crystal  symmetry  functional  energy of formation [eV/atom]
TiSeF$_8$  P4$_1$  r2SCAN+rVV10  -2.71
CuMgNiCoSe$_4$  P6$_3$/mmc  r2SCAN+rVV10  -0.53
BaCaIn4Bi2Sb2  R-3m  r2SCAN+rVV10  -0.54
Cr$_2$SiBi  P4/nmm  r2SCAN+rVV10  -0.03
Ta3Fe2Si  P2/m  r2SCAN meta-GGA  -0.33
PbTa$_2$S$_7$  P2$_1$/m  r2SCAN+rVV10  -0.84
ZnSnN$_2$  P3m1  r2SCAN+rVV10  -0.04
Mn$_2$Al$_2$C$_3$  R-3m  DFT (PBEsol)  0.14
Y$_2$MnBBi  P2/c  r2SCAN+rVV10  -0.62
YNiZn$_4$  Cmcm  r2SCAN meta-GGA  -0.29
Mg$_2$Al$_2$O$_5$  Cmcm  r2SCAN meta-GGA  -3.15
Li$_5$N  Immm  r2SCAN meta-GGA  -0.16
Y$_4$B$_3$  Pmmm  r2SCAN meta-GGA  -0.38
CrSe2  P-3m1  r2SCAN+rVV10  -0.65
Mn$_2$Ru$_2$Al  I4/mmm  r2SCAN meta-GGA  -0.36
AlRhO3  C2/m  r2SCAN+U  -2.12